Computed values

## BaCu3Si2 (C2/m, no. 12), (100) surface plane
r²SCAN results
work function: 2.51 eV

## HgGa4As4Se (R3m, no. 160), (11-23) surface plane
r2SCAN+rVV10 results
surface energy: 0.78 J/m²

## Zr3Ti2Si3 (P63/mcm, no. 193)
r²SCAN results
volume: 17.5 Å³ per atom

## γ-copper(I) bromide
r2SCAN+rVV10 results
density: 5.38 g/cm³
energy above competing phases: 52 meV/atom
cohesive energy: 3.11 eV/atom
measured: density = 5.26 g/cm³ (sphalerite, shock-synthesized, metastable contracted cell), cohesive energy = 2.9 eV per atom